Simulation summary

BiScSeTe2 (R-3m) by LDA -> computed VBM–CBM gap 0.69 eV
Ta2Pd (P4/nmm, tetragonal) by EAM (force field) -> bulk elastic modulus 176 GPa
SrPtNi (Imma, orthorhombic) by vdW-DF3-opt1 -> volume per atom 17.9 Å^3/atom
Rh3Zn (Pmmm, orthorhombic) by HISS -> computed VBM–CBM gap 0.00 eV
Sc2NiGa (P4/mmm, tetragonal) by r2SCAN -> E_f -0.59 eV per atom
HfZr2SiC4 (P3m1) by HSE06 -> computed minimum vertical band gap 1.716 eV
double perovskite Ba2ScNbO6 by AK13 -> mean electronic dielectric constant ε∞ 4.744, static refractive index n(0) averaged over directions 2.178, optical anisotropy Δn (ne − no) 0.000
Ga2PbBr6 (R3), -3% biaxial strain in the (0001) plane by HSE06+D3 (remark: without LO-TO splitting) -> highest-frequency Γ mode without LO–TO splitting 313 cm⁻¹
TiGaN2 (P4/mmm, tetragonal) by PET-OMAD-S (machine-learned potential) -> bulk elastic modulus 263 GPa
Ba2CoAgC (P4/mmm) by HSE06 -> density of states within about 0.2 eV of the Fermi energy 0.482 states/eV per atom, Hill shear modulus 22.15 GPa, isotropic Young's modulus in the Voigt–Reuss–Hill (VRH) scheme 58.19 GPa, second-order elastic constant C11 91.09 GPa, second-order elastic constant C12 26.69 GPa, second-order elastic constant C13 9.48 GPa
Co2AgAl (P3m1, trigonal), +2% uniaxial strain along [1-100], other dimensions held by SevenNet-l3i5 (machine-learned potential) -> strain energy 3.449 meV/atom, σ_uniaxial (tensile > 0) 3.896 GPa
ZrNbRe2 (P4/mmm, tetragonal), +2.25% shear strain between [100] and [001] by HSEsol -> density of states within about 0.2 eV of the Fermi energy 0.471 states/eV per atom, average electron speed at the Fermi level 6.312 10⁵ m/s, strain energy 2.228 meV/atom, shearing stress (τ) 2.069 GPa